First-principles data

O₄ScY (P2₁/c, No. 14) was studied in r2SCAN meta-GGA, where its formation energy equals -3.16 eV per atom.
NdTe₃Ti (Cmcm, No. 63) was studied in r2SCAN+rVV10, where its formation energy equals -0.97 eV per atom.